Calculated properties

Q: What does DFT-r2SCAN give for Bi2Ti2O7 (bismuth pyrotitanate) in Cc?
A: The density is 7.25 g/cm³, the energy above competing phases is 19 meV/atom and the cohesive energy is 5.47 eV/atom.

Task: estimate the DFT-PBEsol result for B2 N2 Pb1 Zr4 in P-6m2.
Answer: density 8.40 g/cm³, energy above competing phases 59 meV/atom and states at Fermi level 0.41 per eV per atom

Q: What does DFT-r2SCAN give for Al1 Be1 Ga1 N4 Si1 in Pc?
A: The density is 4.13 g/cm³, the energy above competing phases is 17 meV/atom and the cohesive energy is 5.51 eV/atom.

Q: What does DFT-r2SCAN give for TiV47Ga15BC16 in Pm?
A: The density is 6.44 g/cm³, the energy above competing phases is 29 meV/atom, the cohesive energy is 5.43 eV/atom and the states at Fermi level is 0.56 per eV per atom.

Q: What does DFT-r2SCAN give for Cd30 S11 Se21 Sn1 in Cm?
A: The density is 5.24 g/cm³, the energy above competing phases is 23 meV/atom and the cohesive energy is 2.66 eV/atom.

Q: What does r²SCAN+rVV10 give for Hg2 K4 Po1 Se1 in Amm2?
A: The density is 4.81 g/cm³, the energy above competing phases is 171 meV/atom and the cohesive energy is 2.01 eV/atom.

Q: What does DFT-r2SCAN give for Li1 Pd2 Sc1 in Fm-3m?
A: The density is 6.99 g/cm³, the energy above competing phases is 26 meV/atom, the cohesive energy is 4.17 eV/atom and the states at Fermi level is 0.45 per eV per atom.

Task: estimate the DFT-r2SCAN result for Al2 Cu1 Li1 O8 Zn4 in Pm.
Answer: density 4.77 g/cm³, energy above competing phases 67 meV/atom and cohesive energy 4.65 eV/atom

Q: What does DFT-r2SCAN give for Ba4 In3 O10 Tl1 in Pma2?
A: The density is 6.76 g/cm³, the energy above competing phases is 2 meV/atom and the cohesive energy is 4.74 eV/atom.

Q: What does DFT-r2SCAN give for Li2 Mg3 N10 W5 in R3m?
A: The density is 9.82 g/cm³, the energy above competing phases is 18 meV/atom, the cohesive energy is 5.75 eV/atom and the states at Fermi level is 0.16 per eV per atom.

Q: What does DFT-r2SCAN give for Ac1 O3 Rh1 in Pnma?
A: The density is 9.56 g/cm³, the energy above competing phases is -81 meV/atom and the cohesive energy is 5.84 eV/atom.

Q: What does r²SCAN+U give for Cu2Ga4O7 in C2/m?
A: The density is 6.08 g/cm³ and the energy above competing phases is 24 meV/atom.

Task: estimate the DFT-r2SCAN result for Zn3HfZr5N9 in Cm.
Answer: density 7.23 g/cm³, energy above competing phases 87 meV/atom, cohesive energy 5.92 eV/atom and states at Fermi level 0.22 per eV per atom

Q: What does r²SCAN+rVV10 give for Pd1 Te2 Y1 in P-3m1?
A: The density is 6.57 g/cm³, the energy above competing phases is 143 meV/atom, the cohesive energy is 4.49 eV/atom and the states at Fermi level is 0.49 per eV per atom.

Q: What does DFT-r2SCAN give for Al2 B1 Mn1 in Pmmm?
A: The density is 4.13 g/cm³, the energy above competing phases is 26 meV/atom, the cohesive energy is 4.38 eV/atom and the states at Fermi level is 0.35 per eV per atom.

Task: estimate the DFT-r2SCAN result for Li2 Ni1 Sb2 Zn1 in Pna21.
Answer: density 5.76 g/cm³, energy above competing phases 95 meV/atom, cohesive energy 2.77 eV/atom and states at Fermi level 0.45 per eV per atom